Computed values

Compound & Space group & Case & Functional & Remark & Result \\
\hline
platinum dialuminide & Fm-3m & vacancy-mediated Au diffusion, on Al's site, paired with a vacancy of Al & optB86b-vdW on r2SCAN geometries & not checked against measurements; an upper bound; activation energies built on it missed their lab check & activation energy for migration in three dimensions 0.84 eV; highest saddle-point energy for solute jumps, relative to the most stable solute–vacancy pair 0.61 eV \\
Zr & P63/mmc & Na migration by the vacancy mechanism, on Zr's site, paired with a vacancy of Zr & RPBE on r2SCAN geometries & not checked against measurements & migration barrier within the (001) plane 0.73 eV; upper bound on the barrier to 3D long-range migration, E_m 0.79 eV; highest saddle-point energy for solute jumps, relative to the most stable solute–vacancy pair 0.33 eV; vacancy–solute binding energy, positive for attraction 0.20 eV \\